Calculated properties

Task: estimate the result of a mean-field microkinetic model on optB88-vdW//rev-vdW-DF2 (worse than guessing on published processes) for thermal ALD of CoSi2 on Co/Si-terminated CoSi2(110) from Co(EtCp)2, then SiH3CH3 (doses: 10 Pa for 2 s then 100 Pa for 10 s, with 5 s purges) (remark: this model missed its lab check; growth from the precursor alone may be false; the model has no sink for the precursor's carbon, so any that stays limits growth; no growth of CoSi2, with solid C favoured; that may be false, as this functional puts deposition too far uphill).
Answer: net growth per cycle of cobalt at a deposition temperature of 100 °C 0.00 atoms/nm², net growth per cycle of silicon at a deposition temperature of 100 °C 0.00 atoms/nm², net growth per cycle of cobalt at a deposition temperature of 200 °C 0.00 atoms/nm² and net growth per cycle of silicon at a deposition temperature of 200 °C 0.00 atoms/nm²